We ran PBEsol on self-diffusion along the symmetric tilt grain boundary of hcp Ru (boundary plane (10-12), tilt axis [1-210]) (remark: the same calculation in r2SCAN missed its lab check) and found that its Em^vac along [1-210] for Ru is 2.11 eV, its Em^vac along [10-1-1] for Ru is 2.63 eV and its Em of the Ru self-interstitial along [1-210] is 0.15 eV.